Computed values

| crystal | space group | system | theory | remark | spin density integrated over the atom's Voronoi cell [electrons] |
|---|---|---|---|---|---|
| diamond-cubic germanium | Fd-3m | indium–vacancy pair, at the measured lattice, charge -2, spin 1/2, about C2h symmetry, nucleus: Ge with 4 Ge at 2.44 to 2.45 Å, 4.13 Å from the atom with the most spin, mean of 4 alike, the lower in isotropic coupling's size of 2 such | r2SCAN on HSE06 geometries | probably depends on the cell's size; sensitive to the k-mesh | 0.019 |
| ordered Hf0.5Zr0.5O2 | Pc | complex formed by nitrogen incorporated on the oxygen sublattice and fluorine incorporated on the oxygen sublattice, polar orthorhombic phase, Hf and Zr in alternate (001) planes, charge -1, spin 1/2, on the O site with 1 Hf and 2 Zr at a mean 2.11 Å and the O site with 2 Hf and 2 Zr at a mean 2.19 Å, about C1 symmetry, nucleus: Zr with 6 O at 2.11 to 2.41 Å and 1 F at 2.17 Å, with the most spin | r2SCAN on HSE06 geometries | - | 0.399 |